DFT results

Compound; System; Functional; Remark; Energy referenced to the AbC AcB stacking order [meV per unit cell]
SnSSe-on-ZrSe2 bilayer with the SnSSe layer ordered S-Sn-Se upward, in the intermediate stacking midway between AbC AcB and AbC BaC; stacking notation starts at the bottom, capitals mark anions, common in-plane lattice imposed on the layers; HSE06-D3(BJ) on r2SCAN+rVV10 geometries; "not checked against measurements; sensitive to the layer spacing, which this method didn't relax"; 31.57
AbC BaC-stacked PtSSe on PtS2, with PtSSe ordered Se-Pt-S from the bottom; stacking notation starts at the bottom, capitals mark anions, common in-plane lattice imposed on the layers; HSE06-D3(BJ) on r2SCAN+rVV10 geometries; "not checked against measurements; sensitive to the layer spacing, which this method didn't relax"; 17.83